LaRh6SiAs3 [P-6m2, hexagonal]
functional: Meep, on r²SCAN
WGP ER (λ = 193 nm): 24.1 dB
transmission of the wire grid at 193 nm: 28 %

LuVO3 perovskite
functional: Meep, on r²SCAN+U with the gap of HSE06
WGP ER (λ = 193 nm): 12.2 dB
transmission of the wire grid at 193 nm: 45 %

MnPd7 [Fm-3m, cubic]
functional: Meep, on r²SCAN
WGP ER (λ = 193 nm): 7.7 dB
transmission of the wire grid at 193 nm: 22 %

SrNi2Ge [P63/mmc, hexagonal]
functional: Meep, on r²SCAN
WGP ER (λ = 193 nm): 21.1 dB
transmission of the wire grid at 193 nm: 27 %

scandium(III) sulfate (Sc2(SO4)3) [R-3c, rhombohedral]
functional: Meep, on r²SCAN with the gap of HSE06
WGP ER (λ = 193 nm): 0.1 dB
transmission of the wire grid at 193 nm: 95 %

Mg3NiO4 [R-3m]
functional: Meep, on r²SCAN with the gap of HSE06
WGP ER (λ = 193 nm): 1.0 dB
transmission of the wire grid at 193 nm: 90 %

Na5Au10Ga16 [P63/m, hexagonal]
functional: Meep, on r²SCAN
WGP ER (λ = 193 nm): 9.0 dB
transmission of the wire grid at 193 nm: 23 %

Sc2SiS [Cmcm, orthorhombic]
functional: Meep, on r²SCAN
WGP ER (λ = 193 nm): 26.2 dB
transmission of the wire grid at 193 nm: 28 %

MnFe4Ga [P3m1, trigonal]
functional: Meep, on r²SCAN
WGP ER (λ = 193 nm): 18.2 dB
transmission of the wire grid at 193 nm: 26 %

BiIn2Te3 [P-3m1, trigonal]
functional: Meep, on r²SCAN+rVV10
WGP ER (λ = 193 nm): 12.8 dB
transmission of the wire grid at 193 nm: 26 %

PrAu2In4 [Pnma, orthorhombic]
functional: Meep, on r²SCAN
WGP ER (λ = 193 nm): 9.0 dB
transmission of the wire grid at 193 nm: 24 %

NaGa2Sn2 [I4/mmm, tetragonal]
functional: Meep, on r²SCAN+rVV10
WGP ER (λ = 193 nm): 4.2 dB
transmission of the wire grid at 193 nm: 27 %

Sc6O5 [C2/m]
functional: Meep, on r²SCAN
WGP ER (λ = 193 nm): 6.3 dB
transmission of the wire grid at 193 nm: 48 %

Mg2NiIr5B2 [P4/mbm, tetragonal]
functional: Meep, on r²SCAN
WGP ER (λ = 193 nm): 22.3 dB
transmission of the wire grid at 193 nm: 28 %

BaAg4Ga2 [Cmmm, orthorhombic]
functional: Meep, on r²SCAN
WGP ER (λ = 193 nm): 7.4 dB
transmission of the wire grid at 193 nm: 21 %

Pd2BiTe [P-6m2, hexagonal]
functional: Meep, on r²SCAN+rVV10
WGP ER (λ = 193 nm): 13.4 dB
transmission of the wire grid at 193 nm: 25 %

La4SnBi2 [I-42d, tetragonal], gap: HSE06, wavelength: 193, period: 100, width: 30, height: 150
functional: Meep, on PBEsol
WGP ER (λ = 193 nm): 11.8 dB
transmission of the wire grid at 193 nm: 29 %

BaCu2Sn2 [C2/m]
functional: Meep, on r²SCAN+rVV10
WGP ER (λ = 193 nm): 10.5 dB
transmission of the wire grid at 193 nm: 26 %

BaGeS3 [P21/c, monoclinic], gap: G0W0, wavelength: 193, period: 100, width: 30, height: 150
functional: Meep, on r²SCAN with the gap of G0W0 from r²SCAN
WGP ER (λ = 193 nm): 32.8 dB
transmission of the wire grid at 193 nm: 16 %

Zr3Zn3O [Fd-3m]
functional: Meep, on r²SCAN+rVV10
WGP ER (λ = 193 nm): 18.1 dB
transmission of the wire grid at 193 nm: 33 %

Sc3PbC [Pm-3m, cubic]
functional: Meep, on r²SCAN
WGP ER (λ = 193 nm): 16.9 dB
transmission of the wire grid at 193 nm: 28 %

stoiberite (Cu5V2O10), gap: HSE06, wavelength: 193, period: 100, width: 30, height: 75
functional: Meep, on r²SCAN+U with the gap of HSE06
WGP ER (λ = 193 nm): 16.3 dB
transmission of the wire grid at 193 nm: 53 %

SnSb2Te3 [P-3m1]
functional: Meep, on r²SCAN+rVV10
WGP ER (λ = 193 nm): 11.5 dB
transmission of the wire grid at 193 nm: 24 %

In4GeSb2Te [I-42m]
functional: Meep, on r²SCAN+rVV10 with the gap of HSE06
WGP ER (λ = 193 nm): 12.0 dB
transmission of the wire grid at 193 nm: 29 %

CdGaO(BO3) [Ccc2]
functional: Meep, on r²SCAN with the gap of HSE06
WGP ER (λ = 193 nm): 6.5 dB
transmission of the wire grid at 193 nm: 65 %

Ti5H [Cmmm, orthorhombic]
functional: Meep, on r²SCAN
WGP ER (λ = 193 nm): 10.2 dB
transmission of the wire grid at 193 nm: 23 %

Zn2SiS4 [I-42m, tetragonal], gap: HSE06, wavelength: 193, period: 100, width: 30, height: 150
functional: an index that was given by hand
remark: with an index that was given by hand
WGP ER (λ = 193 nm): 37.0 dB
transmission of the wire grid at 193 nm: 25 %
optical constant n of the film at a wavelength of 193 nm: 2.41
imaginary part of the film's refractive index at 193 nm: 1.35

NaReF6 [P42/mcm, tetragonal]
functional: Meep, on r²SCAN with the gap of HSE06
WGP ER (λ = 193 nm): 10.0 dB
transmission of the wire grid at 193 nm: 55 %

BaV4O9 [P2/c, monoclinic]
functional: Meep, on r²SCAN+U with the gap of HSE06
WGP ER (λ = 193 nm): 31.6 dB
transmission of the wire grid at 193 nm: 24 %

Ag2Zn7 [Cmcm, orthorhombic]
functional: Meep, on r²SCAN
WGP ER (λ = 193 nm): 2.0 dB
transmission of the wire grid at 193 nm: 21 %

Ag5Cr2F12 [P-1, triclinic], gap: HSE06, wavelength: 193, period: 100, width: 30, height: 150
functional: Meep, on r²SCAN
WGP ER (λ = 193 nm): 5.6 dB
transmission of the wire grid at 193 nm: 68 %

HfVO4 [C2/m, monoclinic]
functional: Meep, on r²SCAN+U with the gap of HSE06
WGP ER (λ = 193 nm): 25.9 dB
transmission of the wire grid at 193 nm: 30 %